r2SCAN+SOC gives Hf2ZrRh (space group P4/mmm) (-0.8% uniaxial strain along [110]) a DOS near E_F (about ±0.2 eV) of 0.875 states/eV per atom, an average v_F of 3.453 10⁵ m/s, an E_strain of 0.484 meV per atom and an applied uniaxial stress (σ > 0 for tension) of -1.061 GPa.

r2SCAN+SOC gives ZrTaSi2 (space group P21/m) an atomic volume of 16.3 Å³ per atom.

HSE06 predicts that rhombohedral RbCrS2 (space group R3m) ((10-10)-plane biaxial strain: +1%) has a largest atomic spin magnetic moment of 3.058 μB, an E_strain of 1.666 meV per atom and a mean in-plane stress (negative in compression) of 1.214 GPa.

r2SCAN+rVV10 predicts that Na2MoBr6 (space group R-3) (-4.5% uniaxial strain along [11-20], other dimensions held) has a net spin moment of 0.22 μB per atom.

PBEsol predicts that rhombohedral GaAl4N2As3 (space group R3m) has an atomic volume of 17.4 Å³ per atom.

PBEsol predicts that tetragonal BeZnSn2As4 (space group I-4) has an elastic Debye temperature θ_D of 303.4 K.

r²SCAN gives monoclinic Sr3Ca3CoCu2Al3 (space group Cm) (1 GPa) a DOS near E_F (about ±0.4 eV) of 0.836 states/eV per atom.

HISS predicts that Pd2RhAl (space group P4/mmm) has an atomic volume of 14.1 Å³ per atom.